Computed values

We ran r2SCAN+rVV10 on SiH4 adsorbed on the (10-10) face of β-Si3N4 carrying 4.5 × 10¹⁴ cm⁻² NH2 and 4.5 × 10¹⁴ cm⁻² NH (molecular adsorption, coverage 0.76 nm⁻²) (remark: not checked against measurements) and found that its adsorption energy (negative if bound) is -0.29 eV.
We ran r2SCAN+rVV10//rev-vdW-DF2 on the reaction IrCl(CO)3(g) → Ir(s) + 3/2 C(s) + 3/2 CO2(g) + 1/2 Cl2(g) (remark: this method missed its lab check, putting depositions too far uphill) and found that its electronic energy change of the reaction, ΔE is -1.00 eV, its Gibbs free energy of reaction at 200 °C and 1 bar partial pressure of each gas is -1.25 eV, its Gibbs free energy of reaction at 300 °C and 1 bar partial pressure of each gas is -1.30 eV and its Gibbs free energy of reaction at 400 °C and 1 bar partial pressure of each gas is -1.35 eV.
When the gas-phase reaction InH2(OMe) → InH3 + HCHO is calculated with transition-state theory on r2SCAN-D4//PBE0-D3(BJ) (remark: not checked against measurements; the saddle lies below the separated products), the log10 of the high-pressure-limit rate constant in s⁻¹ at 200 °C is 0.2, the log10 of the high-pressure-limit rate constant in s⁻¹ at 300 °C is 2.5 and the log10 of the high-pressure-limit rate constant in s⁻¹ at 400 °C is 4.1.
We ran HSE06 on r2SCAN geometries on a Zn atom (bonded to 4 O at 1.90 to 2.09 Å) in amorphous In-Zn mixed oxide with a molar In-to-Zn ratio of 1:1 (quenched, defect-free, sample ID 4) (remark: such values missed their lab check; a learned potential made the glass) and found that its ⁶⁷Zn NQCC (C_Q) is -25.4 MHz.
When Al0.67Sc0.33N, layered hexagonal, buckling suppressed by constraint, Ga dopant on 50% of cation sites (zero external stress, random alloy modelled by one Ga24Sc16Al8N48 SQS) is calculated with r2SCAN+rVV10, the a-axis length is 3.445 Å and the unit-cell edge c is 4.478 Å.
We ran HSE06 on r2SCAN+rVV10 geometries on a free-standing (110) film of 8 cation layers cut from polar orthorhombic (Pca21) HfO2 (polar axis c, at -1.5% biaxial strain, bare) (remark: not checked against measurements; the k-mesh can miss a band edge) and found that its E_vac − E_VBM averaged over both surfaces is 6.37 eV, its mean electron affinity of the two faces is 1.40 eV and its theoretical band gap (counting any surface states) is 4.97 eV.
We ran HSE06 on oxygen interstitial in low-density a-InGaZnO4 with a density of 4.75 g cm⁻³ (at a site where it rests at charge 0 as a peroxide ion, with O bonded to Ga at 1.90 Å, In at 2.28 Å, and O bonded to Zn at 2.15 Å, In at 2.25 Å, In at 2.26 Å, Fermi level at the conduction band minimum, against ½O2) (remark: a learned potential made the glass; not checked against measurements, and a related check on crystals missed; one site in one model) and found that its defect formation energy, q = 0 is 0.88 eV.
We ran r2SCAN+rVV10 on the reaction O-H* + Hf(NMe2)4 → O-Hf(NMe2)3* + HNMe2 (Hf(NMe2)4 = tetrakis(dimethylamido)hafnium) at a full inhibitor layer of butylphosphonic acid (bound by BuPO3H2 + OH* → PC4H10O3* + H2O; 3.4 per nm²), less one molecule per cell, on amorphous SiO2 with 4.1 OH per 100 Å² of surface (in-plane cell area 1.45 nm²) (remark: not checked against measurements; one patch of a glass that a learned potential made; the slab has a lower form) and found that its ΔE, separated reactants → adsorbed products is -1.18 eV.
We ran G0W0 from r2SCAN + r2SCAN relaxation energies on substitutional Pt on the Ti site (PtTi) in rutile TiO2 (P4_2/mnm) (remark: spin-orbit coupling matters here, and is left out; less sure for a partly filled d or f shell; a charge may not be stable; the host's gap is unsure; a doubtful quasiparticle; not converged with the cell's size; not checked against measurements) and found that its transition level ε(-1/-2) measured from the VBM is 2.85 eV.
When a single adatom of Ru on Mo(110) with one quarter of its top-layer sites taken by Zr is calculated with transition-state theory on RPBE with r2SCAN+rVV10's prefactor (remark: not checked against measurements; the added element's arrangement is assumed), the jump rate per path along the easiest diffusion direction at 25 °C is 9.1e-12 s⁻¹, the jump rate per path along the easiest diffusion direction at 100 °C is 4.6e-07 s⁻¹, the jump rate per path along the easiest diffusion direction at 250 °C is 0.11 s⁻¹ and the jump rate per path along the easiest diffusion direction at 400 °C is 100 s⁻¹.
We ran r2SCAN on a Zn atom (bonded to 4 O; 3.05 Å from the defect) at interstitial H (charge -1; as H on metal; nearest metals Zn at 1.7 Å, Zn at 1.8 Å, Zn at 2.5 Å, Zn at 2.6 Å and Zn at 3.0 Å) in amorphous In-Zn mixed oxide with a molar In-to-Zn ratio of 1:3 (remark: not checked against measurements; a learned potential made the glass; usually not the lowest form at this charge; includes a lasting rearrangement of the glass; without the cell's charged background, about 0.2 eV higher per unit of positive charge; with the core hole its sign may differ) and found that its initial-state ΔBE(Zn 1s) vs. the Zn mean in the defect-free film is -0.16 eV and its initial-state Zn 1s core-level binding energy shift relative to the same atom in the defect-free structure is 0.11 eV.
When the gas-phase dissociative ionization e⁻ + MoCpBr → MoBr⁺ + Cp + 2 e⁻ is calculated with r2SCAN-D4//ωB97X-D3(BJ) (remark: not checked against measurements), the E_th (thermochemical, 0 K) is 11.79 eV.